Simulation summary

With GGA-PBEsol, we obtain for the (100) surface of W2NiP3 (C2/m) (18.2 Å film) a density of states within about 0.2 eV of the Fermi energy of 0.510 states/eV per atom. With rVV10, we obtain for a neutral Te vacancy defect (VTe) (next to 6 Sb) in Ge$_3$Sb$_2$Se$_3$Te$_3$ (P1) (33-atom host supercell) an avg. 1NN radial relaxation around the defect (+ outward, − inward) of -0.261 Å and a maximum displacement of a host atom from its unrelaxed position of 0.502 Å. Calculations on Cd$_2$Zn$_4$S$_5$Se (Cm) with DD-PBE0 yield a theoretical largest energy gap near the Fermi level of 2.441 eV and a theoretical gap between the highest occupied and lowest unoccupied levels of 2.441 eV. Calculations on AgZnGaTe$_3$ (Cm) with GGA-PBEsol yield a lowest optical phonon frequency at Γ (imaginary shown as negative) of 32.42 cm^-1. Calculations on the (11-20) face of BiK2Rb (P-6m2, No. 187) (12.4 Å thick film) with r²SCAN+D4 yield a surface energy of 0.26 J/m². With HSE06 hybrid DFT, we obtain for BaEr$_2$NiO$_5$(100) surface (Immm) (3.7 Å thick) a largest on-site spin moment of 2.963 μ_B. Calculations on Cu$_8$Ge (I4/mmm) with MACE-MPA-0 (machine-learned potential) yield an enthalpy of formation of 0.00 eV per atom. Calculations on Ru$_3$RhAl$_4$ (P4/mmm) with MACE-MPA-0 (machine-learned potential) yield a G$_{VRH}$ of 124.8 GPa, a Young's modulus (Voigt–Reuss–Hill average) of 308.7 GPa, a C11 of 368.9 GPa, a C12 of 110.3 GPa, a C13 of 104.5 GPa and a C33 of 383.1 GPa. With WC, we obtain for Li substituting for Si in FeSi-type RuSi (P213) (1 in 16) a theoretical gap between the highest occupied and lowest unoccupied levels of 0.000 eV. With HSE06 hybrid DFT, we obtain for Ta substituting for Y (TaY) (13-fold site) in Y$_4$Ir$_3$Au (P4/mmm) (with 25% tantalum) a density of states within about 0.4 eV of the Fermi energy of 0.464 states/eV per atom. Calculations on Ca$_5$MgS$_6$ (C2/m) with GGA-PBEsol yield a mean atomic volume of 21.5 Å³/atom. Calculations on ThPo$_2$Br$_2$ (C2/m) with r2SCAN meta-GGA yield a mean atomic volume of 39.4 Å³/atom. Calculations on a (110) film of TiAg2Al (about 8 Å thick, with Nb for the outermost Ti) with r2SCAN meta-GGA yield a theoretical band-gap energy of 0.00 eV. With HSE06 hybrid DFT, we obtain for a neutral O vacancy defect (Va$_{\mathrm{O}}$) in MgLa$_2$VO$_6$ (R-3) (30-atom cell, chemical potentials of the pure elements) (remark: doubtful: it includes the strain energy of another functional's geometry) a defect formation energy of 4.86 eV. With TM, we obtain for Ta$_3$TiC$_4$(100) surface (I4/mmm) (11.0 Å thick) a work function φ of 3.57 eV. With PET-OMat-S (machine-learned potential), we obtain for a neutral Mo-on-Rh antisite (MoRh) in Mo$_2$IrRh (Pmm2) (32-atom cell, chemical potentials of the pure elements) a defect formation energy of 1.29 eV. With MS-B86bl, we obtain for a two-dimensional structure of SiS (Cmc2$_1$) (1-layer) a VBM depth below vacuum of 5.06 eV. Calculations on the (11-20) surface of TaTi2SiC4 (P3m1) (6.5 Å film) with r²SCAN+D3(BJ) yield a density of states within about 0.2 eV of the Fermi energy of 0.260 states/eV per atom. With GGA-PBEsol, we obtain for PdNi$_3$B$_2$ (Fmm2) a Debye characteristic temperature from elastic data of 483.1 K. With MACE-MPA-0 (machine-learned potential), we obtain for a neutral Pt vacancy defect (VPt) (site 4 of 4) in Ta$_2$Pt$_9$Ag (P4/mmm) (24-atom cell, chemical potentials of the pure elements) a defect formation energy of 1.50 eV. Calculations on KHfO$_3$(001) surface (C2/c) (8.3 Å thick) with HSE12s yield a theoretical lowest direct band-gap energy E$_{dir}$ of 4.793 eV. With r²SCAN+D3(BJ), we obtain for ordered PtS$_{0.75}$Se$_{1.25}$ (Cm) a mean atomic volume of 20.1 Å³/atom. Calculations on Ru substituting for Se (RuSe) (site 1 of 2) in epsilon-InSe (1-in-16 replacement) with PBEsol+DMFT yield a largest persistent d-electron local moment in the paramagnet of 1.977 μ_B and a maximum instantaneous local moment of a d shell of 2.242 μ_B. With GGA-PBEsol, we obtain for LaY$_3$Sn$_4$ (Cm) a longitudinal sound speed in the polycrystalline material of 4.184 km s⁻¹, a S-wave velocity of the polycrystalline material of 2.300 km s⁻¹ and a Debye characteristic temperature from elastic data of 252.2 K. With MACE-MPA-0+D3(BJ) (machine-learned potential), we obtain for CsRbK4O2Cl2 (P4/m) a bulk modulus B of 25 GPa. With GGA-PBEsol, we obtain for a neutral I interstitial in EuBrI (Pnma) (24-atom cell) a maximum displacement of a host atom from its unrelaxed position of 1.541 Å. With SevenNet-0+D3(BJ) (machine-learned potential), we obtain for LaFI2 (P63/mmc) a G$_{VRH}$ of 9.18 GPa, a Young's modulus (Voigt–Reuss–Hill average) of 23.92 GPa, a C11 of 54.44 GPa, a C12 of 28.51 GPa, a C13 of 6.50 GPa and a C33 of 21.27 GPa. With r²SCAN+rVV10, we obtain for a neutral Se-on-Te antisite (SeTe) (next to 1 Mo and 2 W) in WMo$_3$Se$_4$Te$_4$ (Pmm2) (24-atom host supercell) an avg. 1NN radial relaxation around the defect (+ outward, − inward) of -0.044 Å and a maximum displacement of a host atom from its unrelaxed position of 0.056 Å. Calculations on a neutral S self-interstitial (S$_{\mathrm{i}}$) in MgS (F-43m) (54-atom supercell, Mg-rich conditions) with SOGGA11 (remark: doubtful: it includes the strain energy of another functional's geometry) yield a defect formation energy of 4.44 eV. With r2SCAN meta-GGA, we obtain for a sodium atom occupying a cobalt lattice site in FeCo2Si (Fm-3m, No. 225) (1 out of 16) a ΔE$_{sub}$ of 3.83 eV. With HISS, we obtain for Sc$_5$Ag$_4$Zn(110) surface (P4/mmm) (4.8 Å thick) a density of states within about 0.2 eV of the Fermi energy of 0.791 states/eV per atom. Calculations on a neutral In vacancy defect (VIn) (site 1 of 2) in Co$_3$Ni$_3$In$_2$ (Amm2) (32-atom host supercell) with r2SCAN meta-GGA yield a density of states within about 0.4 eV of the Fermi energy of 0.878 states/eV per atom, a spin polarization around the Fermi energy of -55.90 %, a net spin magnetic moment per cell of 26.46 μ_B and a largest on-site spin moment of 2.013 μ_B.